Calculated properties

We ran DFT-r2SCAN on Ta2Mg5CaO2N6 (Imm2) and found that its low-frequency dielectric constant is 88. We ran DFT-r2SCAN on Sc2SbBr2 (P-3m1) and found that its ratio of the two largest principal plasma energies (smaller/larger) is 1, its solar absorptance of a flat surface is 69 %, its daylight transmittance at a film thickness of 200 nm is 7 %, its localized surface plasmon resonance quality factor −ε_1/ε_2 at 555 nm is 0.00, its 555 nm reflectivity is 15 % and its ΔR between polarizations at 555 nm is 13 points.